Simulation summary

With HSE06@PBE, we obtain for a 2D form of GaB₃N₃As [Cm] (1-layer) (remark: doubtful) an ionization potential of 3.83 eV.
With LDA, we obtain for In₅BN₆ [P31m] a lattice constant a of 5.792 Å and a lattice constant c of 5.385 Å.